Crystal  Space group  System  Theory  Remark  Result
MgZn2Se3  Imm2  uniaxially strained by +3% along [001]  r2SCAN  -  cell volume per atom 24.0 Å^3/atom
AgCu5Cl6  P3m1  uniaxially strained by -1.5% along [11-20]  LDA  -  average lateral strain 0.611 %
ordered GaP0.5As0.5  Pmn21  (001) biaxial strain, ε = -2%  r2SCAN  doubtful: the k-points may have missed a band edge, or a crossing of bands  electron band mass 0.50 m_e
BaPbTi2O6  P4/mmm  (110) biaxial strain, ε = +1%  PBE  -  cell volume per atom 12.9 Å^3/atom
Mo2As2O  R-3m  uniaxially strained by +3% along [0001]  LAK  -  density of states within about 0.2 eV of the Fermi energy 0.804 states/eV per atom; elastic strain energy 8.040 meV per atom; uniaxial stress (tension positive) 4.014 GPa
Sr3MgNb2O9  P-3m1  -0.5% uniaxial strain along [11-20]  PBE  -  elastic strain energy 0.206 meV per atom; uniaxial stress (tension positive) -1.033 GPa
ZrPtS2Se2  -  nanosheet, using the ZrSnS2Se2 cell parameters  PBEsol  -  average distance from each atom to its closest neighbor 2.486 Å; height difference Δz between the highest and lowest atoms 2.995 Å; average Pt-site bond length (6 nearest neighbors) 2.491 Å
Bi3AsSe6  -  nanosheet, uniaxial strain of +2.4% parallel to the shortest primitive vector  PBE  doubtful  harmonic mean of the directional hole effective masses 1.471 m_e